Calculated properties

rhombohedral Ti8C5 (R-3m), substitutional Si on the C site (site 3 of 3), sublattice concentration 1/10 by HSE06 → substitutional energy 4.1 eV